Simulation summary

Ga2AlAs3 in I-4m2 / RPBE+D3 / effective mass of electrons 0.07 m₀
rock-salt strontia in #225, (111)-plane biaxial strain: +1% / GLLB-SC / effective mass of electrons 0.58 m₀ [experiment: unstrained SrO (Fm-3m): electron mass = 0.77 m_e (polaron, Hall mobility)]
rock-salt calcia in #225, (001)-plane biaxial strain: +3.6% / PBE / effective mass of electrons 0.61 m₀ [experiment: unstrained CaO (phase not stated): electron mass = 0.68 m_e (700 to 800 K, polaron, Hall mobility)]
wurtzite aluminium nitride, uniaxially strained by +3% along [112̄0] / LDA / effective mass of electrons 0.30 m₀